DFT results

| Compound | Space group | System | Functional | Remark | Result |
|---|---|---|---|---|---|
| m-HfO2 | - | interstitial Ta (Ta_i), charge -2, spin 1/2, about C1 symmetry, nucleus: Ta with 5 O at 2.12 to 2.22 Å and 3 Hf at 2.56 to 2.84 Å, part of the defect and with the most spin | r2SCAN on HSE06 geometries | this charge is never the stable one | atomic spin population (Voronoi partitioning) 0.487 electrons |
| short-circuited Al(111)/wurtzite Al0.67Sc0.33N(0001)/Al(111) capacitor | - | 8 cation planes thick, ordered alloy with zigzag chains of the rarer cation, fcc Al strained to fit the film, abrupt single-domain model, with 1/3 F added for each outermost cation at its top interface, polarized toward the top interface | RPBE on r2SCAN+rVV10 geometries | not checked against measurements; an electrode reconstructed | normal component of the electric field within the film (negative if directed against the polarisation) -0.4 MV/cm |
| InGaZnO4 | P2/m | N migration by the interstitial mechanism, with its cations ordered, path: the lowest for long-range travel along one line, charge +3 | r2SCAN | a rival form or path lies close; not checked against measurements | migration energy Em at ΔV/V0 = -1.5% (hydrostatic) 0.923 eV; migration energy Em at ΔV/V0 = +1.5% (hydrostatic) 1.028 eV; migration energy at -2% biaxial strain in the (001) plane 0.799 eV; migration energy at +2% biaxial strain in the (001) plane 1.126 eV; diffusion barrier under uniaxial [100] loading, strain -1% 0.911 eV; diffusion barrier under uniaxial [100] loading, strain +1% 1.034 eV |
| Al1 Ru1 | No. 221 | Al-on-Ru antisite defect (Al_Ru) | r2SCAN | - | Ω_rel (supercell size: 108 sites) 2.9 Å^3; Bader charge on the Al antisite 0.76 e |
| hydrogenated amorphous silicon carbonitride (SiCN:H) with 21% H (modelled as Si46N32C26H28) | - | one HCl molecule, at one cell's lowest site, centred 1.6 Å from the nearest atom of the undisturbed glass, closest contact H to N 1.92 Å | r2SCAN on r2SCAN+rVV10 geometries | not checked against measurements; the glass is a bond-switching model; bonds of the glass change; for the intact gas, which may also react with the glass; counted from a lower form of the glass | solution energy (relative to the free gas, negative if bound) -0.34 eV |
| Ga dangling bond (backed by two As and one O) with added H near the interface of Al2O3 on cation-terminated In0.5Ga0.5As(001) | - | bottom cation-terminated (001) In0.5Ga0.5As/Al2O3 interface #2, site 0.3 Å into In0.5Ga0.5As | HISS | one site in one model; shallow levels aren't counted; a lower structure may be missing | lowest-energy charge state over the entire In0.5Ga0.5As bandgap 0.00 e |
| free-standing ZrO2 slab (parent phase: non-polar orthorhombic Pbcn, orientation: (111), cation layers: 2) | - | indexing cell: 5.0 × 5.6 × 5.2 Å, adsorbates: none | r2SCAN+rVV10 | not checked against measurements | parent bulk phase energy with the monoclinic (P21/c) bulk set to zero 142.5 meV per cation |
| amorphous multicomponent oxide with In, Ga and Zn cations in a mole ratio of 2:2:1 | - | In atom (bonded to 6 O at 2.09 to 2.27 Å), undefected host, quenched structure no. 5 | r2SCAN with semicore states | such values missed their lab check, which had only other elements; a learned potential made the glass | ¹¹⁵In quadrupole coupling C_Q (eQV_zz/h) 186 MHz |
| bare Ru(0001) surface | - | surface Ru atom (bonded to 9 Ru, and to Zn of the adsorbate; level with the adsorbate-free surface's top heavy atom; one of 3 alike) beside the adsorbed product of the step ZnEt* → Zn* + Et* (earlier: ZnEt2 dissociates at its bond to Et), 0.99 nm⁻² coverage | PBEsol ΔSCF on r2SCAN+rVV10 geometries | its lab check passed, but had no case like this; the product may have lower forms | Ru 3d5/2 binding energy (referenced to the Fermi level, calibrated to one measured line) 279.62 eV; Ru 3d5/2 relative binding energy (substrate line set to zero) -0.38 eV |
| As2 Ca1 Ni2 | No. 139 | r2SCAN-optimized geometry | r2SCAN+SOC + Boltzmann transport with a constant mean free path | the same calculation in r2SCAN missed its lab check | apparent charge-carrier density from the modulus of the mean Hall constant at 295 K 6.28 ×10²² cm⁻³; 295 K Hall mobility per nm of MFP 0.805 cm²/Vs |
| acid hydrolysis of the Si-O bond in Si(OH)3-OH by aqueous H3O⁺ | - | with 3 extra explicit water molecules and 1 M etchant, via an associative route | ωB97M-V/SMD//B3LYP-D4 | this method missed its lab check; probably too high, as the hydronium must stay beside the bond | ΔEel(separated reactants → reactant complex) -38.4 kJ/mol; TS1 electronic energy relative to infinitely separated reactants (Si-O bond forming, H transferring) 3.9 kJ/mol; adduct-intermediate electronic energy measured from the reactants at infinite separation -4.3 kJ/mol; ΔE(TS2, Si–O cleavage + H transfer) vs. separated reactants 3.4 kJ/mol; electronic energy of the post-reactive complex measured from the reactants at infinite separation -39.0 kJ/mol |
| zircon-type HfSiO4 | - | Si-on-Hf antisite defect (Si_Hf), ground-state configuration in each charge state | DD-r2SCAN | not checked against measurements | lowest eigenvalue of the elastic dipole tensor in charge state 0 (positive for lattice expansion) -20.9 eV; intermediate principal elastic dipole component, charge 0 (sign convention: positive = expansive) -18.4 eV; largest eigenvalue of the defect force-dipole tensor at charge 0 (positive when the defect expands the lattice) 1.5 eV |
| trimethylsilylated α-cristobalite SiO2(101) (2.4 OSiMe3/nm², 2.4 OH/nm²) | - | C atom (in a molecule with no bond to the surface; bonded to 3 H and C) of intact adsorbed EtOH, 0.61 nm⁻² coverage | HSE06 ΔSCF on r2SCAN+rVV10 geometries | not checked against measurements; one of several forms of this termination | core-level C 1s binding-energy shift (relative to C bonded to 3 H and C in gaseous EtOH) -0.90 eV |
| N dangling bond (back-bonded to two Si atoms) with added H near the Si3N4/Si(001) interface | - | depth in a-Si3N4 = 3.1 Å, relative to interface 1 | HSE06 | one site in one model | total spin magnetisation in charge state 0 0.00 μ_B |
| elementary step HCN* + * → CH* + N* on NiSi2(111) with Si termination | - | - | optB88-vdW//rev-vdW-DF2 | the same calculation in rev-vdW-DF2 missed its lab check; only an estimate, as no saddle converged | transition-state energy relative to the adsorbed reactant 2.09 eV; apparent activation energy relative to the gas-phase reactant 1.23 eV |
| clean NiSi(010) (Pnma setting, b the shortest axis) | - | surface Si atom (bonded to 4 Ni and Si, and to W of the adsorbate; 0.1 Å above the adsorbate-free surface's top heavy atom) beside reacted WF6 (split into F5W (on Si) and F (on Si)), 0.89 nm⁻² coverage | RPBE ΔSCF on r2SCAN+rVV10 geometries | its lab check passed, but had no case like this; the thin slab distorts; the surface is metastable, as it has a lower form; other products may be lower | Si 2p3/2 binding energy (referenced to the Fermi level, calibrated to one measured line) 99.03 eV; Si 2p3/2 relative binding energy (substrate line set to zero) -0.65 eV |
| amorphous Ga-Zn mixed oxide with a molar Ga-to-Zn ratio of 1:5 | - | O atom (bonded to 4 Zn; to 3 Zn without the defect; 3.90 Å from the defect) at an O vacancy (charge +2; the missing O was bonded to 1 Ga and 3 Zn; nearest metals Zn at 2.3 Å, Zn at 2.4 Å, Ga at 2.7 Å, Zn at 2.7 Å and Zn at 3.2 Å) | HSE06 on r2SCAN geometries | such values missed their lab check; a learned potential made the glass | ¹⁷O quadrupole coupling C_Q (eQV_zz/h) -2.71 MHz |
| rutile SnO2 | No. 136 | O monovacancy (V_O), charge +1, spin 1/2, about C2v symmetry, nucleus: Sn with 5 O at 1.98 to 2.04 Å, 3.98 Å from the atom with the most spin | HSE06 | - | atomic spin population (Voronoi partitioning) 0.099 electrons; l = 0 projected spin population in the atom's PAW sphere 0.022 electrons; p contribution to the site's PAW-sphere spin magnetisation 0.011 electrons; integrated d spin density inside the atomic PAW sphere 0.009 electrons; f-projected spin magnetization within the atom's PAW sphere 0.002 electrons |
| bixbyite In2O3 | Ia-3 | Zr on In's site next to interstitial O, charge +1, on the In site with 6 O at 2.13 to 2.23 Å, atom: O with 1 O at 1.48 Å, 1 Zr at 2.14 Å and 2 In at 2.18 to 2.30 Å, bonded to the defect's own O | HSE06 ΔSCF on r2SCAN geometries | such values missed their lab check | O 1s XPS chemical shift relative to the defect-free host 3.13 eV |
| Rh | No. 225 | nickel impurity atom on the (111) facet, Ni substituting for a mid-terrace surface Rh atom on unreconstructed vicinal (332), close-packed B-type steps (triangular microfacet), terrace width 12.3 Å, one Ni per 8.0 Å of step | RPBE on rescaled PBEsol geometries | - | local magnetic moment on Ni 0.1 μ_B |
| Ir_i in amorphous Ni50Zr50 | - | initially placed in the largest voids and relaxed, averaged over sites | PBEsol on r2SCAN geometries | the same calculation in r2SCAN missed its lab check; a learned potential made the glass; single hops understate the barrier to diffusion | lowest single-hop migration barrier 0.97 eV |
| amorphous multicomponent oxide with In, Ga and Zn cations in a mole ratio of 10:1:1 | - | O atom (bonded to 3 In; 2.67 Å from the defect) at interstitial H (charge -1; as H on metal; nearest metals In at 1.8 Å, In at 2.0 Å, Ga at 3.2 Å, In at 3.3 Å and Zn at 3.5 Å) | HSE06 on r2SCAN geometries | such values missed their lab check; a learned potential made the glass; usually not the lowest form at this charge | ¹⁷O quadrupole coupling C_Q (eQV_zz/h) 4.81 MHz |
| monolayer GeSe (SnS type) | - | biaxial strain of +1%, optimized from a polar starting geometry | LDA | not checked against measurements | lattice constant along the armchair (AC) axis 4.066 Å; zigzag lattice constant 3.952 Å; thickness between the outermost atomic planes 2.60 Å; metal off-centring along the armchair axis 0.266 Å; in-plane 2D electric polarization 300 pC/m; Z_eff per metal atom over its polar displacement 5.6 e |
| acid ionization [GaCl3(H2O)](aq) ⇌ H⁺(aq) + [GaCl3(OH)]⁻(aq) | - | - | ωB97M-V/C-PCM//B3LYP-D4 with no outer waters and a literature proton hydration energy | the same calculation in ωB97M-V/SMD missed its lab check | pK_a at 25 °C -6.3 |